Task: estimate the PBEsol result for Ga2TaNbO8 in I-42d.
Answer: effective mass of electrons 0.56 m0